Computed values

Q: What does r2SCAN with spin–orbit coupling give for Li2Pd (space group P6/mmm, no. 191) (relaxed using the r2SCAN functional) (remark: the lattice has imaginary phonons at 295 K in one or more functionals)?
A: The ρ₀λ product along a (constant mean free path approximation) is 20.4 ×10⁻¹⁶ Ω m², the product of bulk resistivity and electron mean free path for current along c, with constant mean free path is 7.31 ×10⁻¹⁶ Ω m² and the ρ·λ (constant-MFP model, with ρ taken as 3/Tr σ) is 12.8 ×10⁻¹⁶ Ω m².

Task: estimate the DFT-r2SCAN result for α-Ti3SiC2 (relaxed using the r2SCAN functional).
Answer: ρ₀λ product along a (constant mean free path approximation) 15.4 ×10⁻¹⁶ Ω m², product of bulk resistivity and electron mean free path for current along c, with constant mean free path 14.3 ×10⁻¹⁶ Ω m² and ρ·λ (constant-MFP model, with ρ taken as 3/Tr σ) 15.0 ×10⁻¹⁶ Ω m²

Task: estimate the LAK result for BaAu2 (space group P6/mmm, no. 191) (relaxed using the r2SCAN functional).
Answer: ρ₀λ product along a (constant mean free path approximation) 21.9 ×10⁻¹⁶ Ω m², product of bulk resistivity and electron mean free path for current along c, with constant mean free path 39.6 ×10⁻¹⁶ Ω m² and ρ·λ (constant-MFP model, with ρ taken as 3/Tr σ) 25.8 ×10⁻¹⁶ Ω m²

Q: What does DFT-r2SCAN give for NaAg2 (space group Fd-3m, no. 227) (relaxed using the r2SCAN functional)?
A: The resistivity–mean free path product, constant-λ approximation is 13.7 ×10⁻¹⁶ Ω m².

Q: What does DFT-r2SCAN give for K2SrIn7 (space group Cmcm, no. 63) (r²SCAN geometry, a < b < c setting)?
A: The ρ₀λ product along a (constant mean free path approximation) is 33.7 ×10⁻¹⁶ Ω m², the ρ₀λ product along b (constant mean free path approximation) is 47.4 ×10⁻¹⁶ Ω m², the product of bulk resistivity and electron mean free path for current along c, with constant mean free path is 51.1 ×10⁻¹⁶ Ω m² and the ρ·λ (constant-MFP model, with ρ taken as 3/Tr σ) is 42.6 ×10⁻¹⁶ Ω m².

Task: estimate the DFT-HSE06 result for HfNi4As2 (space group P42/mnm) (r2SCAN structure).
Answer: ρ₀λ product along a (constant mean free path approximation) 13.6 ×10⁻¹⁶ Ω m², product of bulk resistivity and electron mean free path for current along c, with constant mean free path 9.95 ×10⁻¹⁶ Ω m² and ρ·λ (constant-MFP model, with ρ taken as 3/Tr σ) 12.1 ×10⁻¹⁶ Ω m²

Q: What does LAK give for CaZn2 (space group Imma) (r2SCAN structure, axes a < b < c)?
A: The ρ₀λ product along a (constant mean free path approximation) is 13.9 ×10⁻¹⁶ Ω m², the ρ₀λ product along b (constant mean free path approximation) is 16.7 ×10⁻¹⁶ Ω m², the product of bulk resistivity and electron mean free path for current along c, with constant mean free path is 14.9 ×10⁻¹⁶ Ω m² and the ρ·λ (constant-MFP model, with ρ taken as 3/Tr σ) is 15.0 ×10⁻¹⁶ Ω m².

Task: estimate the DFT-PBEsol result for Y5Ge4 (space group Cmce, no. 64) (structure optimized with r2SCAN, axes chosen so that a > c > b).
Answer: ρ₀λ product along a (constant mean free path approximation) 131 ×10⁻¹⁶ Ω m², ρ₀λ product along b (constant mean free path approximation) 25.4 ×10⁻¹⁶ Ω m², product of bulk resistivity and electron mean free path for current along c, with constant mean free path 23.5 ×10⁻¹⁶ Ω m² and ρ·λ (constant-MFP model, with ρ taken as 3/Tr σ) 33.5 ×10⁻¹⁶ Ω m²

Task: estimate the LAK result for AgCdSb (space group F-43m) (r2SCAN structure) (remark: without dispersion, so weakly bound layers or chains may lie too far apart).
Answer: resistivity–mean free path product, constant-λ approximation 19.8 ×10⁻¹⁶ Ω m²

Task: estimate the DFT-r2SCAN result for LuNiGa4 (space group Cmcm) (r2SCAN structure, axes a < c < b).
Answer: ρ₀λ product along a (constant mean free path approximation) 11.8 ×10⁻¹⁶ Ω m², ρ₀λ product along b (constant mean free path approximation) 26.2 ×10⁻¹⁶ Ω m², product of bulk resistivity and electron mean free path for current along c, with constant mean free path 14.8 ×10⁻¹⁶ Ω m² and ρ·λ (constant-MFP model, with ρ taken as 3/Tr σ) 15.8 ×10⁻¹⁶ Ω m²

Task: estimate the LAK result for AuCd3 (space group P63cm, no. 185) (relaxed using the r2SCAN functional).
Answer: ρ₀λ product along a (constant mean free path approximation) 14.7 ×10⁻¹⁶ Ω m², product of bulk resistivity and electron mean free path for current along c, with constant mean free path 19.2 ×10⁻¹⁶ Ω m² and ρ·λ (constant-MFP model, with ρ taken as 3/Tr σ) 15.9 ×10⁻¹⁶ Ω m²

Q: What does DFT-HSE06 give for YPdTl (space group P-62m, no. 189) (relaxed using the r2SCAN functional)?
A: The ρ₀λ product along a (constant mean free path approximation) is 35.1 ×10⁻¹⁶ Ω m², the product of bulk resistivity and electron mean free path for current along c, with constant mean free path is 10.6 ×10⁻¹⁶ Ω m² and the ρ·λ (constant-MFP model, with ρ taken as 3/Tr σ) is 19.8 ×10⁻¹⁶ Ω m².

Task: estimate the DFT-r2SCAN result for ZrGeSb (space group P4/nmm, no. 129) (relaxed using the r2SCAN functional).
Answer: ρ₀λ product along a (constant mean free path approximation) 13.8 ×10⁻¹⁶ Ω m², product of bulk resistivity and electron mean free path for current along c, with constant mean free path 61.1 ×10⁻¹⁶ Ω m² and ρ·λ (constant-MFP model, with ρ taken as 3/Tr σ) 18.5 ×10⁻¹⁶ Ω m²

Task: estimate the DFT-r2SCAN result for rock-salt SnP (relaxed using the r2SCAN functional).
Answer: resistivity–mean free path product, constant-λ approximation 9.18 ×10⁻¹⁶ Ω m²

Q: What does DFT-PBEsol give for Li5Ni3N3 (space group P-62m, no. 189) (relaxed using the r2SCAN functional)?
A: The ρ₀λ product along a (constant mean free path approximation) is 184 ×10⁻¹⁶ Ω m², the product of bulk resistivity and electron mean free path for current along c, with constant mean free path is 3.99 ×10⁻¹⁶ Ω m² and the ρ·λ (constant-MFP model, with ρ taken as 3/Tr σ) is 11.5 ×10⁻¹⁶ Ω m².

Task: estimate the DFT-HSE06 result for Nb3B4 (space group Immm, no. 71) (r²SCAN geometry, a < b < c setting).
Answer: ρ₀λ product along a (constant mean free path approximation) 8.83 ×10⁻¹⁶ Ω m², ρ₀λ product along b (constant mean free path approximation) 11.1 ×10⁻¹⁶ Ω m², product of bulk resistivity and electron mean free path for current along c, with constant mean free path 12.9 ×10⁻¹⁶ Ω m² and ρ·λ (constant-MFP model, with ρ taken as 3/Tr σ) 10.7 ×10⁻¹⁶ Ω m²